wurtzite BAs (space group P63mc) by DFT (PBEsol) → highest phonon frequency at q = 0 for the cell used in the calculation 722.1 cm-1